DFT results

HSE06 run on N on O's site in amorphous InGaZnO4 (cooled at 3 K/ps), at an O site originally bonded to Ga at 1.88 Å, Zn at 2.02 Å, Zn at 2.10 Å, In at 2.29 Å (remark: a learned potential made the glass; not checked against measurements, and a related check on crystals missed; one site in one model) finished: incorporation energy of ½N2 into the O vacancy (initial charge 0, final charge -1, Fermi energy at the CBM, negative if exothermic) = -0.13 eV, incorporation energy of ½N2 into the O vacancy (initial charge +2, final charge -1, Fermi energy at the CBM, negative if exothermic) = 0.25 eV
rev-vdW-DF2 run on (0001)-oriented α-Al2O3 with a hydroxylated surface (15.3 bridging OH sites/nm²), band of the Hf-O stretch of O bonded to C and Hf (mixed with the motion of the slab's own bonds; one mode per cell) at the reacting site after the step O-H* + Hf(OMe)4 → O-Hf(OMe)3* + MeOH, slab model with a cell area of 1.4 nm² (remark: the product may have lower forms) finished: average interatomic distance in the bonds that stretch = 2.025 Å
r2SCAN run on a-In–Ga–Zn–O with cation ratio In:Ga:Zn = 2:3:1, O atom (bonded to 1 In, 1 Ga and 1 Zn; 2.75 Å from the defect) at interstitial H (charge +1; as a hydroxyl; nearest metals In at 2.7 Å, In at 2.8 Å, In at 2.9 Å, In at 2.9 Å and In at 3.0 Å) (remark: such values missed their lab check; a learned potential made the glass) finished: C_Q (e²qQ/h) of ¹⁷O = 5.34 MHz, electric field gradient asymmetry parameter = 0.48
PBEsol on rescaled r²SCAN geometries run on Pt (Fm-3m), F interstitial (F_i), F2 partial pressure of 1 bar, provided no compound precipitates (remark: not checked against measurements; run without spin, though r2SCAN would give the crystal moments) finished: base-10 logarithm of the solid solubility of fluorine at 100 °C in atoms per matrix atom = -42.8, base-10 logarithm of the solid solubility of fluorine at 400 °C in atoms per matrix atom = -25.5, base-10 logarithm of the solid solubility of fluorine at 800 °C in atoms per matrix atom = -17.4